DFT results

intermetallic Au$_{5}$Al$_{2}$ (C2/c, no. 15) / r2SCAN / Bader partial charge averaged over Au sites -0.80 e / Bader partial charge averaged over Al sites 1.99 e
CuGaTe2 (R3m) / r2SCAN+rVV10 / Bader partial charge averaged over Cu sites 0.19 e / Bader partial charge averaged over Ga sites 0.64 e / Bader partial charge averaged over Te sites -0.42 e
Ni6GeS2 (I4mm) / r2SCAN / Bader partial charge averaged over Ni sites 0.18 e / Bader partial charge averaged over Ge sites 0.21 e / Bader partial charge averaged over S sites -0.63 e
calcium phosphide (CaP$_{3}$) (C2/m, no. 12) / r2SCAN / Bader partial charge averaged over Ca sites 1.47 e / Bader partial charge averaged over P sites -0.49 e
Sr2RhSi3 (Fmmm) / r2SCAN / Bader partial charge averaged over Sr sites 1.39 e / Bader partial charge averaged over Rh sites -1.37 e / Bader partial charge averaged over Si sites -0.47 e
NaRu2P2 (I4/mmm) / r2SCAN / Bader partial charge averaged over Na sites 0.83 e / Bader partial charge averaged over Ru sites -0.11 e / Bader partial charge averaged over P sites -0.31 e
Sr$_{6}$CdHf(BO$_{3}$)$_{6}$ (R$\bar{3}$, no. 148) / r2SCAN / Bader partial charge averaged over Sr sites 1.66 e / Bader partial charge averaged over Cd sites 1.38 e / Bader partial charge averaged over Hf sites 2.73 e / Bader partial charge averaged over B sites 2.40 e / Bader partial charge averaged over O sites -1.58 e
intermetallic BaCa$_{2}$Cu (Cmcm, no. 63) / r2SCAN / Bader partial charge averaged over Ba sites 0.79 e / Bader partial charge averaged over Ca sites 0.81 e / Bader partial charge averaged over Cu sites -2.34 e
CsYPuBr6 (P-31c) / r2SCAN+U / Bader partial charge averaged over Cs sites 0.89 e / Bader partial charge averaged over Y sites 2.08 e / Bader partial charge averaged over Pu sites 1.54 e / Bader partial charge averaged over Br sites -0.75 e
La$_{4}$Ge$_{2}$C (Cmce, no. 64) / r2SCAN / Bader partial charge averaged over La sites 1.47 e / Bader partial charge averaged over Ge sites -1.96 e / Bader partial charge averaged over C sites -1.96 e
zinc manganese oxide (ZnMnO$_{2}$) (Pna2$_{1}$, no. 33) / r2SCAN+U / Bader partial charge averaged over Zn sites 1.28 e / Bader partial charge averaged over Mn sites 1.45 e / Bader partial charge averaged over O sites -1.36 e
NbNi$_{2}$TeSe (Pnma, no. 62) / r2SCAN+rVV10 / Bader partial charge averaged over Ni sites -0.33 e / Bader partial charge averaged over Nb sites 1.40 e / Bader partial charge averaged over Te sites -0.09 e / Bader partial charge averaged over Se sites -0.64 e
Ni3Pt4Si (I4/mmm) / r2SCAN / Bader partial charge averaged over Ni sites 0.39 e / Bader partial charge averaged over Pt sites -0.57 e / Bader partial charge averaged over Si sites 1.14 e
barium palladium selenide (Ba$_{5}$PdSe$_{4}$) (I4/mmm, no. 139) / r2SCAN+rVV10 / Bader partial charge averaged over Ba sites 1.40 e / Bader partial charge averaged over Pd sites -1.26 e / Bader partial charge averaged over Se sites -1.43 e
C$_{3}$H$_{6}$NNaO$_{4}$ (P2$_{1}$/c, no. 14) / r2SCAN+rVV10 / Bader partial charge averaged over Na sites 0.90 e / Bader partial charge averaged over C sites 0.78 e / Bader partial charge averaged over O sites -1.16 e / Bader partial charge averaged over N sites -0.65 e / Bader partial charge averaged over H sites 0.34 e
silver zinc fluoride (Ag$_{2}$ZnF$_{6}$) (P2$_{1}$/c, no. 14) / r2SCAN / Bader partial charge averaged over Ag sites 1.28 e / Bader partial charge averaged over Zn sites 1.51 e / Bader partial charge averaged over F sites -0.68 e
potassium calcium magnesium fluoride (K$_{2}$CaMgF$_{6}$) (P4/mmm, no. 123) / r2SCAN / Bader partial charge averaged over K sites 0.90 e / Bader partial charge averaged over Ca sites 1.65 e / Bader partial charge averaged over Mg sites 1.79 e / Bader partial charge averaged over F sites -0.87 e
cesium bismuth magnesium telluride (CsBiMgTe$_{3}$) (P2$_{1}$/m, no. 11) / r2SCAN+rVV10 / Bader partial charge averaged over Cs sites 0.78 e / Bader partial charge averaged over Bi sites 0.85 e / Bader partial charge averaged over Mg sites 1.59 e / Bader partial charge averaged over Te sites -1.08 e
rubidium strontium osmium oxide (Rb$_{2}$SrOs$_{2}$O$_{7}$) (I4/mmm, no. 139) / r2SCAN / Bader partial charge averaged over Rb sites 0.85 e / Bader partial charge averaged over Sr sites 1.65 e / Bader partial charge averaged over Os sites 2.33 e / Bader partial charge averaged over O sites -1.14 e
francium radium cobalt fluoride (FrRa$_{2}$Co$_{2}$F$_{9}$) (R3m, no. 160) / r2SCAN+U / Bader partial charge averaged over Fr sites 0.94 e / Bader partial charge averaged over Ra sites 1.77 e / Bader partial charge averaged over Co sites 1.52 e / Bader partial charge averaged over F sites -0.84 e
lithium protactinium bromide (LiPa$_{2}$Br$_{11}$) (Ibam, no. 72) / r2SCAN+rVV10 / Bader partial charge averaged over Li sites 0.92 e / Bader partial charge averaged over Pa sites 2.42 e / Bader partial charge averaged over Br sites -0.52 e
C9H14N3O10S3Sm (P-1) / r2SCAN+rVV10 / Bader partial charge averaged over N sites -1.27 e / Bader partial charge averaged over H sites 0.41 e / Bader partial charge averaged over Sm sites 2.33 e / Bader partial charge averaged over C sites 0.87 e / Bader partial charge averaged over O sites -1.27 e / Bader partial charge averaged over S sites 0.21 e
rubidium potassium mercury arsenide (Rb$_{2}$K$_{2}$HgAs$_{2}$) (R$\bar{3}$m, no. 166) / r2SCAN+rVV10 / Bader partial charge averaged over Rb sites 0.72 e / Bader partial charge averaged over K sites 0.76 e / Bader partial charge averaged over Hg sites -0.41 e / Bader partial charge averaged over As sites -1.28 e
TcSCl3 (P1) / r2SCAN+rVV10 / Bader partial charge averaged over Tc sites 1.50 e / Bader partial charge averaged over S sites -0.10 e / Bader partial charge averaged over Cl sites -0.47 e